Calculated properties

We ran r2SCAN molecular dynamics on the recoil ejection of S from the surface of initially adsorbate-free Mo(100) slab with S added at an areal density of 5.1 nm⁻² (kick along the outward normal to the S atom, which has 5 S-Mo bonds to the surface and is outermost, 0.79 nm² cell at 0 K, one trajectory after a recoil of 7.471 eV) and found that its normal translational energy E_n of S at time 96.02 fs is 0.63 eV.